MACE-MPA-0 (machine-learned potential) gives La4AsN3 (space group Pm-3m) a cell volume per atom of 21.5 Å^3/atom.

DFT-PBEsol predicts that In8P7N (space group P3m1) has a cell volume per atom of 23.8 Å^3/atom.